Calculated properties

Calculations on ZnBeSe₂ (Pmc2₁) with DFT-r2SCAN yield a ΔH_f of -0.87 eV per atom. With DFT-r2SCAN, we obtain for Hg₃Cd₂S₃Se₂ (Imm2) (under biaxial strain of -1.2% in the (001) plane) (remark: without LO-TO splitting) a maximum zone-center phonon frequency (no LO-TO splitting) of 271 cm^-1. Calculations on InCu₂ (Cmcm) (P = 4 GPa) with PET-MAD-S 1.6 (machine-learned potential) yield a min. optical phonon freq. at Γ (imag. as negative) of 87.99 cm^-1. Calculations on SnGe (C2/m) (at 6 GPa) with PET-OMat-S (machine-learned potential) (remark: without LO-TO splitting) yield a maximum zone-center phonon frequency (no LO-TO splitting) of 289 cm^-1. With DFT-HSE06, we obtain for PdSi (P4/nmm) (remark: without LO-TO splitting) a maximum zone-center phonon frequency (no LO-TO splitting) of 360 cm^-1. Calculations on Al₂Sc₂GaN₅ (C2) with DFT (LDA) yield a calculated energy band gap of 2.68 eV. With DFT-HSE06, we obtain for MgCdHgZnSe4 (Pm) a min. optical phonon freq. at Γ (imag. as negative) of 31.15 cm^-1. Calculations on VErO₄ (I4₁/a) with MS1 yield a calculated energy band gap of 2.45 eV.